Simulation summary

beta-lithium gallium oxide, on the r2SCAN structure by HSE06 with spin-orbit coupling → calculated energy band gap 5.09 eV; vs lab value: band gap 5.6 eV (orthorhombic)
γ′-Ni3Al (Pm-3m) by r2SCAN+rVV10 → orientation-averaged shear modulus G 105 GPa, Young's modulus of a randomly oriented polycrystal 269 GPa, ν_iso 0.285, C11 283 GPa, C12 171 GPa, C13 171 GPa; vs lab value: shear modulus 77.8 GPa (L1_2), Young's modulus 203.1 GPa (L1_2), Poisson's ratio 0.305 (polycrystal, 298 K), C11 224 GPa (single crystal), C12 148 GPa (L1_2, single crystal, 298 K)